Formula	Symmetry	System	experiment	Theory	Result
Cs₃YF₆	I4/mmm, #139	-	-	r2SCAN0	computed band-gap energy 8.49 eV
Lu3S4	Cmmm	-	-	DFT-r2SCAN	E_f -2.28 eV atom⁻¹
Mg2Ga2Te2S3	P-3m1	-	-	r2SCAN+rVV10	V/N 23.9 Å3/atom
CaPb2O3	Pnma	-	-	DFT-r2SCAN	V/N 19.6 Å3/atom
Ba2Hf3O8	C2/m	-	-	PBE0	E_f -3.44 eV atom⁻¹
C15 LuFe₂	-	j: 1.1, double counting: fixed, bands: r2scan, kelvin: 600	-	r2SCAN+DMFT at 600 K with J = 1.1 eV and a fixed double counting	relative change in resistivity for a tenfold reduction in the assumed scattering rate 5 %; κ_el (DMFT, PM phase, T = 600 K) 11.4 W/(m·K)
ordered inverse spinel Mg₂TiO₄	-	-	Mg2TiO4 (Fd-3m): formation enthalpy = -2164 kJ/mol (298 K)	DFT-r2SCAN	E_f -3.16 eV atom⁻¹
Sr3Mg3Hg8	Immm	-	-	phonons alone in r2SCAN, at 300 K	electron mean free path λ at 300 K (r2SCAN) 4.9 nm